{"compound": "S at the Σ27 (115)[1-10] symmetric tilt grain boundary in fcc Cu", "system": "substituting for Cu 0.7 Å from the boundary plane, one solute atom per 1.00 nm²", "method": "r2SCAN", "remark": "this method missed its lab check", "segregation energy relative to a substitutional site in bulk Cu (negative = favorable segregation) [eV]": -0.33}